With CCSD(T)//ωB97X-D3(BJ), we obtain for the gas-phase DEA pathway from GeCl(OH) to the fragment anion OH⁻ and its neutral counterpart GeCl (remark: not checked against measurements) an Eth (thermochemical, 0 K) of 2.70 eV.
With rev-vdW-DF2, we obtain for CH2CHCH2 on the mixed nickel/silicon-terminated NiSi (111) surface (remark: this method missed its lab check) a reaction energy of formation from gaseous CH4 and gaseous H2 of 1.17 eV.
With ωB97M-V//ωB97X-D3(BJ), we obtain for the gas-phase dissociative electron attachment e⁻ + La(vinyl)Cl2 → LaCl2 + C2H3⁻ (remark: not checked against measurements) an Eth (thermochemical, 0 K) of 2.85 eV.
Calculations on an O atom (neighbours Ga at 1.83 Å (which has 4 O), Ga at 1.85 Å (4 O), In at 2.18 Å (5 O), In at 2.40 Å (6 O); 2.96 Å from the defect) at interstitial H (charge -1; as H on metal; nearest metals Ga at 1.6 Å, In at 2.9 Å, Zn at 2.9 Å, In at 3.1 Å and Zn at 3.1 Å) in low-density a-InGaZnO4 model with ρ = 4.75 g·cm⁻³ with LAK on r2SCAN geometries (remark: such values missed their lab check; a learned potential made the glass; the structure isn't a minimum in HSE06; usually not the lowest form at this charge; includes a lasting rearrangement of the glass; the sign means little, as η is near 1) yield a ¹⁷O QCC (C_Q) of 2.35 MHz and an electric field gradient asymmetry parameter of 0.94.
With DFT-PBEsol, we obtain for LaPt [Cmcm] (remark: not checked against measurements) a Sharvin conductance per unit area through the (111) plane of 0.735 ×10¹⁵ S/m² and a ⟨G/A⟩ in the ballistic limit, averaged over all plane normals of 0.683 ×10¹⁵ S/m².
With HSE06 on r2SCAN geometries, we obtain for an O atom (bonded to 1 Ga and 2 Zn at 1.86 to 2.02 Å) in amorphous In-Ga-Zn oxide (In:Ga:Zn = 2:2:1) (defect-free, quenched sample 4) (remark: such values missed their lab check; a learned potential made the glass) a ¹⁷O QCC (C_Q) of 4.21 MHz.
With HSE06 ΔSCF on r2SCAN geometries, we obtain for Sn incorporated on the La sublattice in hexagonal La2O3 [P-3m1] (charge -1, atom: O with 5 La at 2.41 to 2.85 Å, 3.1 Å from the defect) (remark: such values missed their lab check) an O 1s binding energy shift with respect to the corresponding site in the pristine bulk of -0.38 eV and an O 1s XPS chemical shift vs. the mean of all oxygen sites in the defect-free crystal of -0.64 eV.
With PBEsol on HSE06 geometries, we obtain for N incorporated on the O sublattice next to Ga incorporated on the Si sublattice in alpha-quartz O2Si (charge -1, spin 1/2, about C1 symmetry, nucleus: O with 1 Si at 1.57 Å and 1 Ga at 1.81 Å, 2.96 Å from the atom with the most spin) a Fermi contact hyperfine coupling a_iso of ¹⁷O of -6.30 MHz, an A_dip(¹⁷O) (A∥ = A_iso + 2A_dip) of -3.52 MHz, a CQ(¹⁷O) of -4.44 MHz and an integrated spin magnetization in the atom's Voronoi volume of 0.020 electrons.
With r2SCAN+rVV10, we obtain for the reaction Al* + 3 Hdmae(g) → Al vacancy holding 3 H + Al(dmae)3(g) (dmae = 2-dimethylaminoethoxide) at a top Al atom (originally bonded to 3 O) on bare α-Al2O3(0001) (1.37 nm² cell) (remark: this method missed its lab check on which materials etch) an overall ΔE per removed atom of -2.25 eV.
With r2SCAN+rVV10, we obtain for initially bare Mo(110), after adsorbing 14.3 Cl per nm² (0.84 nm² cell) (remark: a rebuilt layer, which a real surface needn't reach) an average Bader atomic charge before the modification, for lifted surface Mo bonded to 5 of the added Cl of -0.07 e and a mean net Bader charge after modification, lifted surface Mo atoms bonded to 5 added Cl atoms of 1.75 e.
Calculations on a surface Ti atom (bonded to 10 Si; 2.2 Å below the surface's top heavy atom; one of 4 alike) of bare C54-TiSi2(001) with PBEsol ΔSCF on r2SCAN+rVV10 geometries (remark: its lab check passed, but had no case like this; the thin slab distorts; the surface is metastable, as it has a lower form; its calibration, in a metal, may not carry over) yield a Ti 2p3/2 binding energy (referenced to the Fermi level, calibrated to one measured line) of 453.37 eV.
With DFT-HSE06, we obtain for a Si vacancy near the interface of SiO2 on 4H-SiC(11-20) (on the 4H-SiC side, 6.8 Å from interface 2, site with 4 C nearest neighbors) (remark: one site in one model; a metastable level; the defect moves or rebonds away from this site; this method missed its lab check) a +1/-1 CTL referenced to the 4H-SiC VBM of 2.06 eV.
Calculations on the product complex for the gas-phase ligand-exchange reaction ZrF4 + AlH3 → ZrHF3 + AlH2F (calculated as a singlet) with ωB97X-D3(BJ) yield a separation of the aluminum and fluorine atoms between which the reaction forms a bond of 1.81 Å and a Mayer bond order of the new Al–F bond made by the reaction of 0.62.
With LDA on PBEsol geometries, we obtain for randomly placed Cu atoms on Al sites in CuAl [C2/m] (3.0 per 100 lattice sites, or 6% of the Al sites) a Fermi-level DOS per atom of 0.21 states/(eV atom).
Calculations on the wet chemical oxidation of the Ge-Si bond in SiGe (cluster model GeH(SiH3)(OH)-SiH3) by aqueous H2O2 (multistep oxidation in 1 M etchant with 3 extra explicit solvent waters) with LC-ωPBE-D3(BJ)/SMD//B3LYP-D4 (remark: this method missed its lab check) yield a Gibbs energy ΔG of the post-reactive complex relative to the reactants at infinite separation (25 °C) of -423.5 kJ mol⁻¹.
With DFT-PBEsol, we obtain for wurtzite GaN with Sc on 33.3% of the cation sites ((0001) film at +2% biaxial strain, one quasi-random Ga32Sc16N48 cell) (remark: not checked against measurements) a kt² of 19.8 %.